[PBEsol] polar orthorhombic zirconium dioxide, -1.5% biaxial strain in the (001) plane: maximum distance from Zr to its first-shell neighbors = 2.229 angstrom, strain component in the direction normal to (001) = 1.053 %
[PBE] Co4HfZrSi4 (Cmmm), -3% uniaxial strain along [010]: maximum distance from Zr to its first-shell neighbors = 3.004 angstrom, mean ε_trans = 0.995 %